We ran r²SCAN ΔSCF on HSE06 geometries on an O atom (bonded to 2 Si at 1.63 to 1.64 Å with an angle of 158°; 2.6 Å from the defect's centre; 0.1 Å into the Si from the Si/SiO2 interface at the channel's upper face) at interstitial H (charge 0; spin moment 1 μB; 0.2 Å into the Si from the Si/SiO2 interface at the channel's upper face) in a stack of HfO2/SiO2/Si(001) (remark: atoms' shifts narrowly missed their lab check; one small model of the interface; the mean of any spin-split line; includes this model's interface dipole) and found that its O 1s XPS peak shift on the binding-energy scale, measured from the mean position inside the defect-free amorphous SiO2 covering the top of the channel is -0.84 eV.
We ran LAK ΔSCF on r²SCAN geometries on a random atom in amorphous In-Ga-Zn oxide (In:Ga:Zn = 3:1:2) (defect-free) (remark: not checked against measurements; a learned potential made the glass) and found that its average O 1s binding energy shift of 56 sites with respect to the O average in the defect-free film is -0.06 eV, its O 1s core-level shift (CLS) from the mean O 1s BE of the defect-free film, minimum across 56 sites is -0.81 eV, its highest O 1s core-level shift among 56 sites, relative to the mean O 1s binding energy of the defect-free film is 0.89 eV, its 1σ spread of the O 1s core-level binding-energy shift over 56 sites is 0.37 eV, its average O 1s BE shift for the 3 sites with 2 In and 1 Ga nearest neighbors (vs. the O mean in the defect-free film) is -0.06 eV and its ΔE_B(O 1s) relative to the O average in the defect-free film (mean of the 4 sites coordinated to 2 In, 1 Ga and 1 Zn) is 0.04 eV.
We ran HSE06 ΔSCF on r²SCAN geometries on interstitial H next to interstitial H in hexagonal La2O3 [P-3m1] (charge +2, on the O site with 4 La at 2.37 to 2.45 Å, atom: O with 1 H at 0.99 Å, 6 La at 2.64 to 3.05 Å and 1 O at 2.68 Å, 1.0 Å from the defect) (remark: such values missed their lab check) and found that its O 1s binding energy shift with respect to the corresponding site in the pristine bulk is 2.64 eV and its O 1s core-level shift with respect to the site-averaged pristine bulk value is 2.38 eV.
We ran r²SCAN ΔSCF on HSE06 geometries on an O atom (bonded to 2 Al at 1.87 to 1.92 Å and 2 Hf at 2.17 to 2.21 Å; 0.4 Å into the orthorhombic HfO2 from the interface) in a stack of orthorhombic HfO2(100) slab supported on non-crystalline Al2O3 (remark: atoms' shifts narrowly missed their lab check; one small model of the interface) and found that its O 1s CLS (ref. mean BE inside o-HfO2) is 0.62 eV.
We ran HSE06 ΔSCF on an O atom (bonded to 1 Al at 1.81 Å and 2 Zr at 2.12 to 2.14 Å; 0.1 Å into the amorphous Al2O3 from the interface) in a stack of amorphous ZrO2 on amorphous Al2O3 (remark: atoms' shifts narrowly missed their lab check; one small model of the interface; includes this model's interface dipole) and found that its O 1s binding energy shift relative to the average inside the amorphous ZrO2 is 0.18 eV.
When an O atom (bonded to N, and to Ti of the surface) of intact adsorbed NO on TiN(100) (clean surface) (adsorbed at an areal density of 0.86/nm²) is calculated with RPBE ΔSCF on r²SCAN+rVV10 geometries (remark: not checked against measurements), the O 1s BE shift from O with 2 bonded H neighbors in H2O vapor (WF of the adsorbate-free surface added) is -5.98 eV.
When an O atom (bonded to 2 Zr at 2.04 to 2.25 Å and 2 Hf at 2.24 to 2.28 Å; 2.3 Å from the defect's centre; 2.4 Å into the orthorhombic Hf0.5Zr0.5O2 from the interface) at an O vacancy (charge 0; 3.0 Å into the orthorhombic Hf0.5Zr0.5O2 from the interface) in a stack of orthorhombic Hf0.5Zr0.5O2(100) slab supported on non-crystalline SiO2 is calculated with PBEsol ΔSCF on HSE06 geometries (remark: atoms' shifts narrowly missed their lab check; one small model of the interface; the alloy is an ordered stand-in), the core-level O 1s binding-energy shift (relative to the mean line inside the orthorhombic Hf0.5Zr0.5O2 without the defect) is 0.22 eV, the initial-state part of the O 1s shift (relative to the mean line inside the orthorhombic Hf0.5Zr0.5O2 without the defect) is 0.26 eV and the final-state binding-energy shift ΔE_final of O 1s w.r.t. the interior average of defect-free o-phase Hf0.5Zr0.5O2 is -0.04 eV.
We ran HSE06 ΔSCF on r²SCAN+rVV10 geometries on an O atom (in CH3O3S; bonded to S) of the adsorbed product of the step OH* + MeSO3H → O3SMe* + H2O on OH-terminated α-cristobalite SiO2(101) bearing 4.9 single Si–OH groups per square nanometer (adsorbed at an areal density of 0.61/nm²) (remark: not checked against measurements; the product may have lower forms) and found that its O 1s core-electron binding energy (CEBE) shift referenced to O attached to S in an isolated CH3SO3H molecule is -0.19 eV.